{"formula": "InAu₂Ho₂", "sg": "P4/mbm", "xc": "r²SCAN", "In-site Vzz [×10²¹ V/m²]": 7.03, "EFG asymmetry parameter η at the In site": 0.00, "unsigned quadrupole coupling constant (QCC) of In [MHz]": 131, "highest nuclear quadrupole resonance frequency of indium [MHz]": 21.9}
{"formula": "Bi12ZnO20", "sg": "I23", "xc": "r²SCAN", "net spin moment μS from a spin-orbit calculation [μB per formula unit]": 1.54}
{"formula": "Ca3MgNb2O9", "sg": "P21/c", "xc": "r²SCAN", "Nb 4d orbital occupancy per atom": 2.6, "VBM-referenced center of mass of the occupied Nb 4d partial DOS [eV]": -3.16, "O 2p orbital occupancy per atom": 5.1, "VBM-referenced center of mass of the occupied O 2p partial DOS [eV]": -1.61}
{"formula": "EuK₂GeSe₅", "sg": "P2₁/c", "xc": "r2SCAN+rVV10", "formation energy from the elements [eV/atom]": -1.2}